First-principles data

According to PET-MAD-S 1.6+D3(BJ) (machine-learned potential), an ultrathin sheet of ordered Mg0.5Zn0.5Cl2 in #12 (1 monolayer) has a formation energy of -1.76 eV per atom. At the HSE06@PBE level, the (10-10) surface of wurtzite CdTe in P63mc (11.9 Å film) shows an EA of 3.70 eV. In experiments on CdTe (zinc blende, F-43m), the electron affinity is 4.28 eV (300 K). At the PBEsol level, the In3PAs2 (11-20) surface in #156 (d_slab = 6.4 Å) shows an EA of 4.62 eV. At the PET-OMAD-S (machine-learned potential) level, NaLi3H8N4 in #5 shows a formation energy of -0.52 eV per atom. At the PBEsol level, the point defect Al_Sn (site 2 of 3) in Ge2Sn3SiN8 in #6 (site fraction 1/6) (remark: doubtful: the moment doesn't fit the electron count, so bands are partly filled on this k-mesh) shows a M_tot per cell of 0.750 μB and a maximum atom-resolved spin moment of 0.130 μB. According to non-SCC DFTB (tight binding), the SiC (100) surface in #12 (d_slab = 10.0 Å) has a specific surface energy of 0.85 J m⁻². As measured, SiC (hexagonal, P63mc) has a mean surface energy of 3 J/m². According to PBE, MnFePt6 in #123 has a computed band gap of 0.00 eV. At the HSE06+D3(BJ) level, ordered CsCl0.5Br0.5 in #123 shows a computed maximum gap around the Fermi energy of 6.095 eV and a computed E_LUMO − E_HOMO of 6.095 eV.